Computed values

- (10-10)-oriented 180° domain wall in AlN with the wurtzite structure, (10-10) inversion domain boundary, IDB* structure, εxx = εyy = +5% with z ∥ c: GGA-PBEsol (remark: not checked against measurements) wall energy 187.7 mJ/m², barrier for the whole wall to move one step 256.4 mJ/m², change in polarization across the wall 216.4 μC/cm²
- 180° domain wall on (010) in polar orthorhombic (Pca21) ZrO2, with the tetragonal pattern reversed and the polar layers in register, which is locally Pbca, strained across the polar axis by 0% along a and +3% along b: LDA on r²SCAN+rVV10 geometries (remark: not checked against measurements) wall energy -3.3 mJ/m², barrier for the whole wall to move one step (with oxygen staying in its cation tetrahedron) 443.9 mJ/m²
- the 180° domain wall on (10-10) in wurtzite LiI, the zigzag inversion boundary IDB*, at +3% biaxial strain across the polar axis: LDA on r²SCAN+rVV10 geometries (remark: not checked against measurements) wall energy 20.1 mJ/m², barrier for the whole wall to move one step 42.4 mJ/m²
- the 180° domain wall on (10-10) in wurtzite Al0.917Sc0.083N, the zigzag inversion boundary IDB*, one random arrangement of 216 sites: HSE06 on r²SCAN+rVV10 geometries (remark: not checked against measurements) wall energy 205 mJ/m², mean barrier for the wall to move one step, held flat 507 mJ/m²
- 180° domain wall on (010) in polar orthorhombic (Pca21) HfO2, at -2% equibiaxial strain across the polar axis, tetragonal pattern retained and polar layers in register: LDA on r²SCAN+rVV10 geometries (remark: not checked against measurements) wall energy 512.6 mJ/m², barrier for the whole wall to move one step (with oxygen staying in its cation tetrahedron) 22.5 mJ/m²
- (10-10)-oriented 180° domain wall in Al0.833Ca0.083Si0.083N with the wurtzite structure, IDB* zigzag wall, one random alloy configuration, 216-site supercell: PBEsol on r²SCAN+rVV10 geometries (remark: not checked against measurements) wall energy 234 mJ/m², mean barrier for the wall to move one step, held flat 498 mJ/m²
- (100) boundary between ferroelectric domains with polarizations 180° apart in tetragonal BaTiO3, -2.5% in-plane biaxial strain, polar axis out of plane: HSE06 on r²SCAN+rVV10 geometries (remark: not checked against measurements) wall energy 28 mJ/m²
- (31-40)-oriented 180° domain wall in GaN with the wurtzite structure, at +1% biaxial strain transverse to the polar axis, IDB* domain wall, kink-to-kink distance 3½ cells, step carried by the kinks already present: r²SCAN+rVV10 (remark: not checked against measurements) wall energy 358.7 mJ/m², barrier for the whole wall to move one step 142.3 mJ/m², field that removes the barrier for the whole wall to move at 0 K 25 MV/cm, change in polarization across the wall 260.7 μC/cm²
- the 180° domain wall on (21-30) in wurtzite ZnO, an IDB* with a kink every 2½ cells, whose step moves those kinks, at -4% biaxial strain across the polar axis: HSE06 on r²SCAN+rVV10 geometries (remark: not checked against measurements) wall energy 201.7 mJ/m², barrier for the whole wall to move one step 139.8 mJ/m²
- 180° domain wall on (010) in polar orthorhombic (Pca21) Hf0.5Zr0.5O2, with the tetragonal pattern reversed and the polar layers shifted by half a cell, cations ordered in planes that alternate along c, at -3% biaxial strain across the polar axis: r²SCAN+rVV10 (remark: not checked against measurements) wall energy 248.6 mJ/m², barrier for the whole wall to move one step (with oxygen staying in its cation tetrahedron) 353.5 mJ/m², field that removes the barrier for the whole wall to move at 0 K (with oxygen staying in its cation tetrahedron) 46 MV/cm, change in polarization across the wall (with oxygen staying in its cation tetrahedron) 127.5 μC/cm², expansion across the wall 5 pm
- the 180° domain wall on (10-10) in wurtzite Al0.667Sc0.333N, the zigzag inversion boundary IDB*, one random arrangement of 216 sites: PBEsol on r²SCAN+rVV10 geometries (remark: not checked against measurements) wall energy 156 mJ/m², mean barrier for the wall to move one step, held flat 306 mJ/m²
- (21-30)-oriented 180° domain wall in MgS with the wurtzite structure, IDB* structure, kink-kink separation 2.5 cells, kink-mediated wall motion using the existing kinks: LDA on r²SCAN+rVV10 geometries (remark: not checked against measurements) wall energy 102 mJ/m², barrier for the whole wall to move one step 65.2 mJ/m²